Formula & Case & Theory & Remark & Dissociation energy at 0 K [eV] \\
\hline
the gas-phase dissociation SnMe3(OSiH3)⁺ → SnMe2(OSiH3) + CH3⁺ & - & ωB97M-V//ωB97X-D3(BJ) & not checked against measurements & 3.74 \\
loss of F⁻ from the loosely bound CHF$_2$Cl⁻ complex to give CHFCl in the gas phase & - & ωB97M-V//ωB97X-D3(BJ) & not checked against measurements & 2.18 \\
the gas-phase dissociation Se(vinyl)2⁻ → Se(vinyl)⁻ + C2H3 & - & ωB97M-V//ωB97X-D3(BJ) & not checked against measurements; the ion is at best metastable & 0.25 \\
gas-phase dissociation Ru(allyl)(CO)⁻ → Ru(CO)⁻ + allyl & - & ωB97M-V//ωB97X-D3(BJ) & not checked against measurements; unsure, as CCSD(T) disagrees; a ground state's spin is unsure & 2.76 \\
the gas-phase dissociation SiEt(NMe2)3⁺ → SiEt(NMe2)2 + NMe2⁺ & - & ωB97M-V//ωB97X-D3(BJ) & not checked against measurements; a ground state's spin is unsure; the ion is taken intact, though it has a lower isomer & 5.82 \\
gas-phase dissociation SiCl2(NHMe2)⁻ (in loosely held pieces) → SiCl(NHMe2)⁻ (as loosely held pieces) + Cl & - & ωB97M-V//ωB97X-D3(BJ) & not checked against measurements & 4.50 \\
gas-phase dissociation MoCpMe2⁺ → MoMe2 + Cp⁺ & - & ωB97M-V//ωB97X-D3(BJ) & not checked against measurements; a ground state's spin is unsure & 5.43 \\
gas-phase dissociation NMe2Pr⁺ → CH2NMe2 + C2H5⁺ & parent molecule: N,N-dimethylpropylamine & ωB97M-V//ωB97X-D3(BJ) & not checked against measurements & 3.79 \\
gas-phase reaction TiF(OH)$_3$⁻ → Ti(OH)$_3$⁻ + F & - & ωB97M-V//ωB97X-D3(BJ) & not checked against measurements & 6.22 \\
the gas-phase dissociation TeS⁻ → Te + S⁻ & - & ωB97M-V//ωB97X-D3(BJ) & not checked against measurements & 3.09 \\
dissociation of gaseous Ge(OH)$_4$⁻ into Ge(OH)$_3$ and OH⁻ & - & ωB97M-V//ωB97X-D3(BJ) & not checked against measurements & 2.72 \\
gas-phase dissociation GaMe(NHtBu)⁻ → GaMe + NHtBu⁻ & - & ωB97M-V//ωB97X-D3(BJ) & not checked against measurements & 2.32 \\
AsH⁺ + OH dissociation channel of isolated AsH(OH)⁺ & - & ωB97M-V//ωB97X-D3(BJ) & not checked against measurements & 4.44 \\
CF$_3$⁺ + CH$_2$F dissociation channel of isolated CH$_2$FCF$_3$⁺ & parent molecule: 1,1,1,2-tetrafluoroethane & ωB97M-V//ωB97X-D3(BJ) & not checked against measurements & 1.19 \\
the gas-phase dissociation CF3OCF=CF2⁻ → CF3OCFCF⁻ + F & parent molecule: perfluoro(methyl vinyl ether) & ωB97M-V//ωB97X-D3(BJ) & not checked against measurements & 3.10 \\
the gas-phase dissociation WF(NH2)⁺ → W(NH2) + F⁺ & - & ωB97M-V//ωB97X-D3(BJ) & not checked against measurements; a ground state's spin is unsure & 15.94 \\
the gas-phase dissociation InH2(NH3)⁺ → InH(NH3)⁺ + H & - & ωB97M-V//ωB97X-D3(BJ) & not checked against measurements & 3.01 \\
the gas-phase dissociation Si(SiH3)F2⁻ → Si(SiH3)F + F⁻ & - & ωB97M-V//ωB97X-D3(BJ) & not checked against measurements & 3.99 \\
the gas-phase dissociation AlCl2(SMe)⁺ → AlCl(SMe)⁺ + Cl & - & ωB97M-V//ωB97X-D3(BJ) & not checked against measurements & 2.89 \\
the gas-phase dissociation Ir(acac)(cod)⁺ → Ir(cod)⁺ + acac & acac: acetylacetonato, cod: 1,5-cyclooctadiene & ωB97M-V//ωB97X-D3(BJ) & not checked against measurements & 4.27 \\
gas-phase dissociation ZnEt(OSiMe3)⁻ → ZnEt⁻ + OSiMe3 & - & ωB97M-V//ωB97X-D3(BJ) & not checked against measurements; the ion is at best metastable & 3.74 \\
the gas-phase dissociation SnF(dmamp)⁻ (rearranged) → Sn(dmamp) + F⁻ & dmamp: 1-dimethylamino-2-methyl-2-propoxo & ωB97M-V//ωB97X-D3(BJ) & not checked against measurements & 2.36 \\
gas-phase dissociation RhCp(chd)⁺ → RhCp + chd⁺ & chd: 1,3-cyclohexadiene & ωB97M-V//ωB97X-D3(BJ) & not checked against measurements & 4.41 \\
gas-phase elimination of atomic chlorine from TaFCl$_4$⁺ yielding TaFCl$_3$⁺ & - & ωB97M-V//ωB97X-D3(BJ) & not checked against measurements & 0.59 \\
loss of H⁺ from gas-phase AsH$_2$Cl⁺ leaving neutral AsHCl & - & ωB97M-V//ωB97X-D3(BJ) & not checked against measurements & 6.54 \\
gas-phase reaction PO$_2$(OH)⁻ → PO(OH)⁻ + O & - & ωB97M-V//ωB97X-D3(BJ) & not checked against measurements & 5.91 \\
gas-phase dissociation Ru(allyl)(CO)2⁺ → Ru(CO)2 + allyl⁺ & - & ωB97M-V//ωB97X-D3(BJ) & not checked against measurements & 4.01 \\
the gas-phase dissociation AsCl2(OtBu)⁻ → AsCl2 + OtBu⁻ & - & ωB97M-V//ωB97X-D3(BJ) & not checked against measurements & 2.80 \\
the gas-phase dissociation BaI⁺ → Ba⁺ + I & - & ωB97M-V//ωB97X-D3(BJ) & not checked against measurements; the ion may have a lower form & 3.37 \\
gas-phase dissociation FeCp(OH)⁺ → FeCp⁺ + OH & - & ωB97M-V//ωB97X-D3(BJ) & not checked against measurements; a ground state's spin is unsure; spin-contaminated & 3.17 \\
the gas-phase dissociation P(CF3)⁻ → P + CF3⁻ & - & ωB97M-V//ωB97X-D3(BJ) & not checked against measurements & 2.76 \\
gas-phase dissociation SiMe3(NHMe)⁺ → SiMe3⁺ + NHMe & - & ωB97M-V//ωB97X-D3(BJ) & not checked against measurements & 2.44 \\